Simulation summary

Q: What does r²SCAN+rVV10 give for the reaction Mg (adatom) + Al (top layer) → Mg (top layer) + Al (adatom) (incorporation of an adatom) on clean (110) surface of AlAs (1.36 nm² cell)?
A: The net Bader charge of the Mg adatom is 1.26 e and the q_Bader(Mg, top layer) is 1.57 e.